compound	symmetry	system	method	remark	result
CH3C(C)OH adsorbed on the Rh (211) facet	-	-	r2SCAN+rVV10//rev-vdW-DF2	the same calculation in rev-vdW-DF2 missed its lab check; the slab's lower magnetic state isn't used	energy of formation from CH4(g), H2O(g) and H2(g) 2.51 eV
neutral H atom interacting with a neutral Cl atom in vacuum	-	lowest electronic state found, head-on collision, vs. center-of-mass energy	scalar-relativistic ωB97M-V	not checked against measurements	minimum approach distance at an energy of 1 eV 0.883 Å; minimum approach distance at an energy of 3 eV 0.842 Å; minimum approach distance at an energy of 10 eV 0.745 Å; minimum approach distance at an energy of 30 eV 0.605 Å; minimum approach distance at an energy of 100 eV 0.4148 Å; minimum approach distance at an energy of 300 eV 0.2433 Å
am-SiO2 with a surface concentration of 4.1 Si-CH3 moieties per nm²	-	O atom (in C4H8O; bonded to C, and to Si of the surface) of reacted butanal (turned into C5H11O (with CH3 from the slab, on Si)), surface coverage 0.69 nm⁻²	r2SCAN ΔSCF on r2SCAN+rVV10 geometries	its lab check passed, but had no case like this; one small patch, and a learned potential made the glass; other products may be lower	O 1s BE (vs. E_vac of the adsorbate-free surface, one-point calibration to experiment) 536.73 eV; O 1s chemical shift referenced to the substrate's own O 1s line -0.61 eV; O 1s initial-state shift vs. the substrate line -0.47 eV; ΔBE_final(O 1s) vs. substrate peak -0.14 eV
bare Co(0001)	-	ordered monolayer of the amine C8H19N (R-NH2 → RNH2*, R = octyl), 4.76 molecules per nm², 1 per cell	rev-vdW-DF2	this kind of calculation missed its lab check; such changes were mostly too negative	ΔΦ -2.98 eV
bare monoclinic ZrO2(-111)	-	etch step HBr(g) → Br (on 1 Zr) + H (on 1 O) (HBr splitting its H-Br bond, starting over Zr and O), 1.33 nm² cell	ωB97M-V//r2SCAN+rVV10	not checked against measurements	ΔE_rxn (separated reactants → product) -2.22 eV
zinc-blende BP	F-43m	interstitial As	DD-RSH-CAM	a lower state may be missing; not converged with the cell's size; this method missed its lab check on levels	spectral width of the emission at T = 300 K (h⁺ capture, initial q = -1) 0.28 eV
bare Ru(0001)	-	reaction [C6H17N2Si]* + Ru(PhEt)(Et-chd) → [C6H17N2Si]Ru(PhEt)* + Et-chd (Ru(PhEt)(Et-chd) = (1-ethyl-1,4-cyclohexadiene)(ethylbenzene)ruthenium) at a full inhibitor layer of bis(dimethylamino)dimethylsilane (bound by SiMe2(NMe2)2 → SiC6H17N2* + ½ H2; 1.9 per nm²), 1.57 nm² cell	r2SCAN+rVV10	not checked against measurements; from a constrained structure, not a true saddle	apparent barrier (transition state vs. separated reactants) 2.16 eV; activation barrier from the adsorbed state 2.94 eV
coincidence interface of Si-terminated CoSi2(111) with Ru(0001)	-	commensurate 7:13 supercell, rotated 5.2°, with Ru strained 2%/2%	r2SCAN+rVV10	not checked against measurements; an idealized interface	work of cleaving inside the CoSi2, leaving its interfacial layer attached 3.64 J m-2
gaseous WF4Cl	-	name: chlorotetrafluorotungsten	ωB97X-D3(BJ)	-	Hirshfeld partial charge on tungsten 0.84 e; Hirshfeld q_min(F) -0.24 e; most positive F net atomic charge by Hirshfeld partitioning -0.15 e; Hirshfeld partial charge on chlorine -0.07 e; Hirshfeld spin population ρ_spin(W) 0.76; minimum F atomic spin population (Hirshfeld) 0.01
titanium disilicide	Fddd	vacant silicon site (Va_Si), lattice parameters ordered a < b < c	RPBE + transition-state theory with r2SCAN vibrations	the same calculation in r2SCAN missed its lab check on diffusion in compounds	log10 of the defect diffusion coefficient along the c axis in cm²/s at 300 °C -7.9
clean W(110)	-	reaction C4H10O3P* + H2 → BuPO3H2 + H* at a full inhibitor layer of butylphosphonic acid (bound by BuPO3H2 → PC4H10O3* + ½ H2; 5.4 per nm²), 1.48 nm² surface unit cell, gas-phase pressure of 10 Pa	transition-state theory on r2SCAN+rVV10	this method missed its lab check on layers' densities and losses	base-10 logarithm of the product desorption rate constant in s⁻¹ at 250 °C 4.1; log10 of the reaction probability per surface collision at 250 °C -22.1
reaction Co(iPr-amd)* + H* → Co* + HiPr-amd* on Si-terminated CoSi2(111)	-	HiPr-amd: N,N'-diisopropylacetamidine, iPr-amd: N,N'-diisopropylacetamidinate	rev-vdW-DF2	this method puts whole depositions too far uphill	ΔE of reaction with adsorbates at infinite separation 0.57 eV
gas-phase reaction W(NEtMe)5 → WH(NEtMe)4 + MeN=CHMe	-	-	PBE0-D3(BJ)	not checked against measurements	reaction enthalpy at 298 K 110.9 kJ/mol; ΔrS(298 K, 1 bar) 204 J/(mol K)
ZrNiAl	P-62m	r²SCAN geometry	HSE06	-	ballistic conductance per unit area across the (0001) plane 0.564 ×10¹⁵ S/m²; ballistic conductance per unit area across the (10-10) plane 0.0995 ×10¹⁵ S/m²; ballistic conductance per unit area across the (11-20) plane 0.0994 ×10¹⁵ S/m²; ballistic conductance per unit area across the (10-11) plane 0.488 ×10¹⁵ S/m²
Pd2Si	P-62m	free-standing 0.9 nm thick (0001) film, 5 atomic layers, both faces Pd/Si-terminated and cut 1.75 Å above the next Pd/Si layer, 300 K, current along [11-20]	r2SCAN	not checked against measurements	width-normalized ballistic conductance 3.69 G₀/nm; ballistic Landauer conductance per cross-sectional area G/A 0.320 ×10¹⁵ S/m²; ballistic conductance per unit area relative to bulk 0.894; bulk-normalized conductivity (CRTA, same τ as bulk) 0.860
Pt(MeCp)Me3 adsorbed on hydroxylated monoclinic HfO2(-111), with 2.3 terminal OH and 2.3 bridging OH per nm²	-	coverage 0.76 × 10¹⁴ cm⁻², molecular state	r2SCAN+rVV10	-	shortest bond from adsorbate H to surface Hf 2.45 Å; largest-magnitude change in Pt-C bond length on adsorption (signed) -0.033 Å; largest C-C bond length change upon adsorption 0.019 Å
zinc-blende GaP	F-43m	Sb on P's site, neutral, 1e20 defects/cm³, 300 K, relaxation-time approximation	r2SCAN + T-matrix and Boltzmann transport	this method missed its lab check	ν at 50% cumulative κL 1.6 THz; MFP below which phonons contribute 50% of the lattice thermal conductivity 420 nm
intermediate of the gas-phase ligand exchange Mo(N(CH3)2)4 + Al(CH3)2Cl → Mo(N(CH3)2)3Cl + Al(N(CH3)2)(CH3)2	-	singlet, both breaking and forming bonds present	ωB97X-D3(BJ)	-	scissile Mo–N bond distance 2.16 Å; Mo–N Mayer BO (bond cleaved in the reaction) 0.51; scissile Al–Cl bond distance 2.22 Å; Al–Cl Mayer BO (bond cleaved in the reaction) 0.74; r(Mo–Cl) for the bond made in the reaction 2.77 Å; bond order (Mayer) of the Mo–Cl bond formed on going from reactants to products 0.43
amorphous ternary oxide containing indium and gallium in a mole ratio of 1 to 5	-	Ga atom (bonded to 4 O; to 5 O without the defect; 2.48 Å from the defect) at interstitial H (charge -1; as H on metal; nearest metals Ga at 1.5 Å, Ga at 2.5 Å, In at 2.5 Å, Ga at 3.0 Å and Ga at 3.2 Å)	HSE06 on r2SCAN geometries	such values missed their lab check; a learned potential made the glass; usually not the lowest form at this charge; includes a lasting rearrangement of the glass	⁷¹Ga quadrupolar coupling constant C_Q 16.4 MHz
Ti-doped tetragonal Hf0.5Zr0.5O2 (P42/nmc) with 6.25% of the cation sites substituted	-	+3% biaxial strain relative to the polar phase's (111) plane, lowest-energy orientation for this phase, one Hf15Zr15Ti2O64 SQS cell	LDA	the same calculation in r2SCAN+rVV10 missed its lab check; the tetragonal cell is distorted, and is tetragonal only on average	mean static relative permittivity at constant strain 44.8; out-of-plane static permittivity at fixed strain, fourfold axis about 55° from the film normal 26.2; lowest principal low-frequency permittivity at constant strain, electronic plus ionic 19.8; intermediate principal static dielectric constant at constant strain 30.9; maximum principal value of the clamped static dielectric tensor (constant strain) 83.7
clean Si(100)-p(2×2) surface with asymmetric dimers	-	surface Si atom (bonded to 3 Si, and to B of the adsorbate; 0.2 Å below the adsorbate-free surface's top heavy atom) beside reacted B2H6 (rearranged), surface coverage 0.85 nm⁻²	PBEsol ΔSCF on r2SCAN+rVV10 geometries	its lab check passed, but had no case like this; other products may be lower	Si 2p3/2 BE (vs. E_vac of the adsorbate-free surface, one-point calibration to experiment) 104.20 eV; Si 2p3/2 chemical shift referenced to the substrate's own Si 2p3/2 line -0.14 eV
3-layer stack of MoSi2N4 in AbBcBbA CaAbAaC AcCbCcA stacking	-	site order: bottom to top, uppercase = anion	rev-vdW-DF2	not checked against measurements	van der Waals gap between the facing atomic planes of layers 1 and 2 from the bottom 2.995 Å; van der Waals gap between the facing atomic planes of layers 2 and 3 from the bottom 2.893 Å
polar o-Hf0.5Zr0.5O2 with 3.12% of the cations replaced by Ba and 1.56% of the O sites left vacant as compensation	-	(001) film, -1% biaxial strain, Zr16Hf15BaO63 SQS cell, single domain, axis 1 = long axis, axis 3 ∥ P (fluorite reference)	r2SCAN	not checked against measurements	piezoelectric stress coefficient e33 -1.05 C/m²; piezoelectric stress coefficient e31 -1.35 C/m²; piezoelectric stress coefficient e32 -1.74 C/m²; piezoelectric stress coefficient e15 -0.19 C/m²; piezoelectric stress coefficient e24 0.67 C/m²
the gas-phase ion-pair formation e⁻ + MgHCl → MgH⁺ + Cl⁻ + e⁻	-	-	CCSD(T)//ωB97X-D3(BJ)	not checked against measurements	thermochemical threshold at 0 K 8.29 eV